ωB97M-V/SMD//B3LYP-D4 with no outer waters predicts that [Ba(C4H4O6)(H2O)7] in water (distorted bicapped square antiprismatic, singlet, ligand bound by 2 alcohol OH and 1 carboxyl O, protonated at coordinated alcohol O ×2; ligand, in any protonation state: L-tartrate) has an IAO charge on Ba of 1.82 e, an intrinsic atomic orbital charge on the L-tartrate ligand of -1.77 e, a ⟨q_IAO⟩ of the H₂O ligands of -0.01 e and an IAO partial charge of the most positively charged hydrogen atom of 0.422 e.